Calculations on HfZrO4 (P-4m2) (-2.25% biaxial strain in the (001) plane, other dimensions held) with PBE yield a mean nearest-neighbor separation of 2.052 Å, a smallest first-neighbour distance of oxygen of 2.047 Å and a longest center-to-vertex distance in the O coordination polyhedron of 2.058 Å. With PBEsol, we obtain for NaSnP (P63mc) an average volume per atom of 26 Å3/atom. Calculations on Ga5AlP3As3 (Pmm2) with revPBE yield a mh* (harmonic average over directions) of 0.191 m_0. Calculations on K2FeCoSe4 (C2) (ε_biax = +2.4% in the (001) plane) with PBE yield a calculated electronic band gap of 0.0 eV. With PET-OMAD-S (machine-learned potential), we obtain for In4Ga3AlN8 (Pm) an average volume per atom of 13 Å3/atom. Calculations on NaH2OCl (Cmcm) with PBEsol yield a unit cell dimension a of 7.944 Å, a unit-cell parameter b of 8.366 Å, a c-axis length of 8.267 Å, a ρ of 1.849 g/cc, a mean nearest-neighbor separation of 1.490 Å and a smallest first-neighbour distance of oxygen of 0.995 Å. Calculations on Nb5MoN6 (Amm2) with PET-OMAD-S (machine-learned potential) yield a bulk modulus of 302 GPa. With SevenNet-0 (machine-learned potential), we obtain for Cs4TlVP4 (I222) a formation energy of -0.4 eV per atom.